At the HSEsol level, tetragonal Be7 Ge1 Mg8 Te16 [I-4] shows a formation energy of -0.7 eV/atom. According to r2SCAN+rVV10, monoclinic Bi3 Sb1 Te6 [P21/m] has a formation energy of -0.2 eV/atom. At the r2SCAN+rVV10 level, trigonal Ce1 Cl6 Li2 [P-31m] shows a formation energy of -2.2 eV/atom. At the r2SCAN+rVV10 level, monoclinic O1 Sc3 Zr1 [Cm] shows a formation energy of -1.3 eV/atom. According to DFT-HSE06, orthorhombic Ga20 La11 O48 Sc1 [F222] has a formation energy of -2.6 eV/atom. At the DFT-r2SCAN level, triclinic Na2 O7 S2 [P-1] shows a formation energy of -1.7 eV/atom. Experiment gives it a formation enthalpy of -1938 kJ/mol (298 K). At the DFT-r2SCAN level, tetragonal Co2 La2 Mg1 [P4/mbm] shows a formation energy of 0.0 eV/atom. According to r2SCAN+rVV10, Cd8Te7Se [F-43m] has a formation energy of -0.5 eV/atom. At the r2SCAN+rVV10 level, trigonal Li1 S6 Ti3 [P-3m1] shows a formation energy of -1.6 eV/atom. At the DFT-r2SCAN level, tetragonal Cu1 Pt4 [I4/m] shows a formation energy of -0.1 eV/atom. According to DFT-r2SCAN, monoclinic Ac5 O12 Pt2 [C2/m] has a formation energy of -2.7 eV/atom. According to r2SCAN+rVV10, monoclinic Br6 Gd1 Na3 [P21/c] has a formation energy of -1.9 eV/atom.